DFT results

* Dy$_2$MgTiO$_6$ (P2$_1$/c, No. 14): r2SCAN, of the electrons alone, at long wavelengths Δn 0.051, refr. index 2.119
* wadeite-type Rb$_2$ZrSi$_3$O$_9$, temperature: 300: r2SCAN lattice thermal conductivity κ$_L$ in the c direction at 300 K from the phonon BTE with the r2SCAN functional 1.98 W/(m K)